With DFT (PBEsol), we obtain for Nb3Cr (Immm) a min. optical phonon freq. at Γ (imag. as negative) of 168.0 cm⁻¹.

Calculations on CdSb2O6 (P-31m, #162) with DFT (PBEsol) yield a min. optical phonon freq. at Γ (imag. as negative) of 111.9 cm⁻¹, an average electronic part of the relative permittivity of 4.259 and a static refractive index n(0) averaged over directions of 2.064.

Calculations on CdPdMnTi (Pmmm, #47) with DFT (PBEsol) (remark: doubtful) yield a calculated bandgap energy of 0.00 eV.

With PET-OMat-S (machine-learned potential), we obtain for GaFe2C (P-6m2, #187) (-2% (10-10) biaxial strain) (remark: doubtful) a mean atomic volume of 10.5 Å³ per atom.

Calculations on C18H4Cl4As4S4 (P-1, #2) with r²SCAN+D3(BJ) yield a lattice constant a of 7.145 Å, a lattice constant b of 8.601 Å, a unit-cell parameter c of 9.891 Å, a volumetric mass density of 2.422 g/cm^3, a mean nearest-neighbor separation of 1.455 Å and a smallest first-neighbour distance of carbon of 1.082 Å.

With PBEsol+DMFT, we obtain for VWIn (P3m1) (on the lattice of VWAl) a largest persistent d-electron local moment in the paramagnet of 0.042 μ_B, a maximum short-time (τ = 0) d-shell moment of 1.787 μ_B and a ratio of the quasiparticle effective mass to the band mass of 1.159.

Calculations on Ag3Co3W2 (Amm2, #38) (P = 7.5 GPa) with r2SCAN meta-GGA yield a volume strain εV of -4.310 %.

With HSE06 hybrid DFT, we obtain for AgNa5As2S8 (Pm, #6) a calculated minimum direct band gap of 2.972 eV.

With PBEsol+DMFT, we obtain for AlAg3CuTi (Amm2, #38) a largest persistent d-electron local moment in the paramagnet of 0.290 μ_B, a maximum short-time (τ = 0) d-shell moment of 1.706 μ_B and a ratio of the quasiparticle effective mass to the band mass of 1.254.

With vdW-DF-cx, we obtain for V2KBr6 (P-31m, #162) (FM ordering) a calculated bandgap energy of 0.00 eV.

With optB88-vdW, we obtain for MoTaNb4Zr2Ge4 (I4mm, #107) a DOS near EF (about ±0.4 eV) of 0.566 states/eV per atom.

Calculations on Al6NP4As (P3m1, #156) (P = 6 GPa) with M06-SX yield a calculated minimum direct band gap of 1.227 eV and a median optical transition energy of 6.091 eV.

Calculations on WCrPd4 (P4/mmm) with PET-OMat-S (machine-learned potential) (remark: not the ground state; without LO-TO splitting) yield a top zone-centre optical mode of 251 cm⁻¹.

With SevenNet-l3i5 (machine-learned potential), we obtain for Fe5B2Ga (I4/mcm, #140) a second-order elastic constant C44 of 83.34 GPa, a Poisson's ratio (Voigt–Reuss–Hill average) of 0.310, a longitudinal wave speed cL in a polycrystal of 5.559 km/s, a shear sound speed (polycrystalline) of 2.915 km/s and a θD from the mean sound velocity of 444.4 K.

Calculations on Ga4ScYLa2 (P4/mmm, #123) with r2SCAN meta-GGA yield a DOS near EF (about ±0.2 eV) of 0.515 states/eV per atom.

With revPBE0, we obtain for HoSb2O4Cl (P4/mmm, #123) a maximum spin magnetic moment on a single atom of 3.957 μ_B.

Calculations on C10H7F2NO3S (P-1) with r²SCAN+D3(BJ) yield a formation energy of -0.41 eV atom⁻¹.

Calculations on RhBaSbO6 (P-31c, #163) with r2SCAN meta-GGA (remark: doubtful) yield an electron effective mass of 2.11 m0.

Calculations on Hg3Zn3Se4Te2 (P3m1) (+2% biaxial strain in the (0001) plane) with r2SCAN meta-GGA yield a lattice constant a of 4.367 Å, a unit-cell parameter c of 20.83 Å, a volumetric mass density of 6.607 g/cm^3, a mean nearest-neighbor separation of 2.585 Å, a smallest first-neighbour distance of tellurium of 2.651 Å and a distance from tellurium to the furthest atom in its first coordination sphere of 2.794 Å.

With PET-OMat-S (machine-learned potential), we obtain for Pb4P5N3 (R3) a formation energy of 0.22 eV atom⁻¹.

With HSE06 hybrid DFT, we obtain for MgIn2SiSn2 (Ibam) a DOS near EF (about ±0.4 eV) of 0.316 states/eV per atom.

With mBEEF, we obtain for Zn8Cd3 (C2/m, #12) a DOS near EF (about ±0.4 eV) of 0.273 states/eV per atom.

Calculations on SnGeSi6 (I-4, #82) with r2SCAN meta-GGA yield a harmonic mean of the directional hole effective masses of 0.190 m0.

Calculations on Zn4CdMgO6 (Cm, #8) with HSE06 hybrid DFT yield a calculated bandgap energy of 2.45 eV.